Simulation summary

baddeleyite-type hafnia, N_i, charge +3, atom: Hf with 7 O at 1.99 to 2.30 Å and 1 N at 2.67 Å, 2.7 Å from the defect; r2SCAN meta-GGA; Hf Bader charge q (ground state): 2.59 e; defect-induced change in the Bader charge on hafnium: -0.06 e